With CHGNet 0.3.0 (machine-learned potential), we obtain for a TaVO4(100) slab (Cmmm) (thickness t = 6.6 Å) a surface formation energy of 0.90 J/m^2.
With DFT-PBEsol, we obtain for the (11-20) surface of RuIr (R-3m) (5.4 Å film) a surface formation energy of 3.38 J/m^2.
Calculations on an InP(110) slab (thickness t = 16.9 Å) with PET-OMat-S (machine-learned potential) yield a surface formation energy of 0.58 J/m^2. Measurements on it find a surface energy of 0.86 J/m² (single crystal, (110) face, indentation bend fracture).
With DFT-r2SCAN, we obtain for a S-phase MgCuAl2(001) slab (thickness t = 3.6 Å) (remark: doubtful: it includes the strain energy of another functional's geometry) a surface formation energy of 1.60 J/m^2.
Calculations on a chalcopyrite CuAlS2(110) slab (thickness t = 5.7 Å) with PET-MAD-S 1.6+D3(BJ) (machine-learned potential) yield a surface formation energy of 0.77 J/m^2.
Calculations on a Pb5SSe4(110) slab (I4/mmm) (thickness t = 6.1 Å) with PET-OMat-S (machine-learned potential) yield a surface formation energy of 0.10 J/m^2.
Calculations on the (0001) surface of alpha-quartz GeO2 (P3221) (7.6 Å film) with MACE-MPA-0+D3(BJ) (machine-learned potential) yield a surface formation energy of 1.11 J/m^2.
Calculations on the (10-10) surface of hcp Ru (P63/mmc) (11.6 Å film) with optB88-vdW yield a surface formation energy of 3.19 J/m^2.
With PET-OMat-S (machine-learned potential), we obtain for the (100) surface of Co2AgCu4 (C2/m) (5.3 Å film) a surface formation energy of 1.82 J/m^2.
With DFT-r2SCAN, we obtain for the (10-10) surface of hcp Hf (P63/mmc) (5.5 Å film) (remark: doubtful: it includes the strain energy of another functional's geometry) a surface formation energy of 2.11 J/m^2.
With DFT-PBEsol, we obtain for a CdHgSTe(11-20) slab (P3m1) (thickness t = 4.4 Å) a surface formation energy of 0.14 J/m^2.
Calculations on a GaNbC2(10-10) slab (P6_3mc) (thickness t = 14.9 Å) with DFT-PBE yield a surface formation energy of 1.64 J/m^2.